Hf1 Se4 Sn1 (space group P-3m1), +1% isotropic strain within the (0001) plane by rev-vdW-DF2 => lowest zone-centre optic mode frequency (negative when imaginary) 22.49 cm⁻¹
Ca1 F6 Li2 Mg1 (space group R3) by SevenNet-l3i5 (machine-learned potential) => lowest zone-centre optic mode frequency (negative when imaginary) 122.1 cm⁻¹
ordered AlP0.2Sb0.8 (space group I-4) by DFT (PBEsol) => lowest zone-centre optic mode frequency (negative when imaginary) 79.60 cm⁻¹
Al3 Co2 Hf1 Ni2 (space group P-4m2) by MACE-MPA-0 (machine-learned potential) => lowest zone-centre optic mode frequency (negative when imaginary) 121.7 cm⁻¹